Calculated properties

We ran r²SCAN+rVV10 on the reaction H2O(g) → OH* + H* (dissociative adsorption; OH goes to the Al atom and H to the N atom) at two bonded surface atoms (bare Al and bare N) on bare AlN(10-10) (1.23 nm² simulation cell) and found that its length of the new O-Al bond in the product is 1.72 Å and its length of the new H-N bond in the product is 1.02 Å. When the reaction C3H9OSi* + H2O → C3H10OSi + OH* at a full inhibitor layer of (dimethylamino)trimethylsilane (bound by SiMe3(NMe2) + H* → SiC3H9* + C2H7N; 2.7 per nm²) on amorphous Al2O3 with 7.2 OH per nm² (1.11 nm² cell) is calculated with r²SCAN+rVV10 (remark: one patch of a glass that a learned potential made; other bonds change too; the slab has a lower form), the length of the new O-Al bond in the product is 1.72 Å. We ran r²SCAN+rVV10 on the ligand transfer F* + Hacac → acac* + HF, which hands acac to a top Al atom (originally bonded to 6 F) on six-coordinate site of α-AlF3(01-12) (in-plane supercell area: 1.92 nm2) (remark: the product has a lower form) and found that its length of the new O-Al bond in the product is 1.76 Å.